First-principles data

Crystal; Symmetry; Method; Result
monoclinic Ca4PtAg3; Pm; r²SCAN; "colour CIELAB (L*) 82; colour CIELAB (a*) -1; colour CIELAB (b*) 8; colour CIELAB (C*) 8"
orthorhombic ordered FrI0.75Cl0.25; Cmmm; HSE06; "calculated least direct gap 4.50 eV; calculated band gap with spin-orbit coupling 4.19 eV; calculated least direct gap with spin-orbit coupling 4.19 eV"
rhombohedral YRuRh2Ga4; R-3m; r²SCAN; "states at the Fermi level per eV per atom of its element (Y 4d) 0.61; states at the Fermi level per eV per atom of its element (Ru 4d) 0.41; states at the Fermi level per eV per atom of its element (Rh 4d) 0.37; states at the Fermi level per eV per atom of its element (Ga 4s) 0.013; states at the Fermi level per eV per atom of its element (Ga 4p) 0.16"
monoclinic MgCo3P8O24; C2; r2SCAN+U; bulk modulus 70 GPa